Simulation summary

monoclinic Sc2SbSe [C2/m]; PET-MAD-S 1.6 (machine-learned potential); shear modulus (Hill average) 41.49 GPa; Young's modulus (Hill average) 103.4 GPa; Poisson's ratio (Hill average) 0.246; longitudinal speed of sound in a polycrystal 4.831 km/s; transverse speed of sound in a polycrystal 2.805 km/s; elastic Debye temperature 326.4 K
hexagonal W2Ir3Co3 [P-6m2]; PET-OMat-S (machine-learned potential); shear modulus (Hill average) 161.9 GPa; Young's modulus (Hill average) 410.9 GPa; elastic constant C11 533.2 GPa; elastic constant C12 182.7 GPa; elastic constant C13 173.2 GPa; elastic constant C33 548.7 GPa
monoclinic ordered Sb2Se0.5S0.5Te2 [Pm]; rev-vdW-DF2; shear modulus (Hill average) 18.09 GPa; Young's modulus (Hill average) 44.94 GPa; highest zone-centre vibration of the computed cell 216.7 cm⁻¹; energy of mixing from Sb2SeTe2 and Sb2STe2 in the P2/m structure -0.106 meV/atom; Poisson's ratio (Hill average) 0.242
hexagonal Hf4InC2Sb [P-6m2]; PET-OMat-S (machine-learned potential); shear modulus (Hill average) 74.26 GPa; Young's modulus (Hill average) 187.6 GPa; elastic constant C11 227.8 GPa; elastic constant C12 76.56 GPa; elastic constant C13 89.12 GPa; elastic constant C33 221.7 GPa